Computed values

cobalt disilicide–AlGaAs2(001) interface by r²SCAN → interface energy 1.59 J/m²
Al on AlGaN2(000-1) by r²SCAN → interface energy -3.06 J/m²
Ti5Ge3 on Si(111) by r²SCAN → interface energy 0.68 J/m²
VPd3–zinc oxide (10-10) interface by r²SCAN → interface energy 0.89 J/m²